Computed values

| compound | system | theory | remark | initial-state O 1s core-level shift (CLS) from the mean O binding energy in the defect-free film [eV] | initial-state ΔBE(O 1s) vs. the same atom without the defect [eV] |
|---|---|---|---|---|---|
| amorphous indium gallium zinc oxide with an atomic ratio of In:Ga:Zn = 2:1:3 | O atom (bonded to 1 In and 3 Zn; 3.21 Å from the defect) at an O vacancy (charge 0; the missing O was bonded to 1 In and 3 Zn; nearest metals In at 1.4 Å, Zn at 1.9 Å, Zn at 2.0 Å, Zn at 2.2 Å and Zn at 3.2 Å) | DFT-r2SCAN | not checked against measurements; a learned potential made the glass; with the core hole its sign may differ | -0.15 | 0.14 |